DFT (r2SCAN) gives monoclinic KTaSiO₅ in C2/c, #15 a me* of 1.40 mₑ.
r2SCAN+rVV10 gives orthorhombic Cs₂PaSe₃ in Cmcm, #63 a me* of 36.00 mₑ.
r2SCAN+rVV10 gives orthorhombic K₂Cu₂SeS in Amm2, #38 a me* of 0.38 mₑ.
r2SCAN+U gives Sr2VO4 in P21/c a me* of 21.00 mₑ.
r2SCAN+rVV10 predicts that triclinic C₁₀H₆Cl₂N₂S₂ in P1̄, #2 has a me* of 1.10 mₑ.
DFT (r2SCAN) predicts that orthorhombic RbBe₂PH₂ in Cmcm, #63 has a me* of 0.57 mₑ.
DFT (r2SCAN) gives orthorhombic Cu₂SiSe₂S in Cmc2₁, #36 a me* of 0.33 mₑ.
r2SCAN+rVV10 predicts that triclinic InBrCl₂ in P1̄, #2 has a me* of 0.52 mₑ.
r2SCAN+U predicts that monoclinic KCo₂F₆ in C2/m, #12 has a me* of 11.00 mₑ.
r2SCAN+rVV10 predicts that triclinic C₁₆H₁₀O₂S in P1̄, #2 has a me* of 37.00 mₑ.
DFT (r2SCAN) predicts that monoclinic DyMoO₄Cl in C2/m, #12 has a me* of 1.50 mₑ.
r2SCAN+U+rVV10 gives rhombohedral MgMn₃Br₈ in R3̄m, #166 a me* of 2.20 mₑ.
DFT (r2SCAN) gives hexagonal KBe₄SbO₇ in P6₃mc, #186 a me* of 0.63 mₑ.
DFT (r2SCAN) predicts that Li2Ca2Si5O13 in P-1 has a me* of 0.54 mₑ.
DFT (r2SCAN) gives Sr4SnN4 in P-1 a me* of 0.28 mₑ.
DFT (r2SCAN) gives orthorhombic CaTm₂S₄ in Pnma, #62 a me* of 0.47 mₑ.